DFT results

DFT (PBEsol) gives a (110)-oriented surface of LuPa3N4 (lutetium protactinium nitride) (space group P4/nmm, tetragonal) a work function φ of 2.28 eV. rev-vdW-DF2 predicts that hcp Xe (space group P63/mmc, hexagonal) has a volume of 59.9 A^3/atom.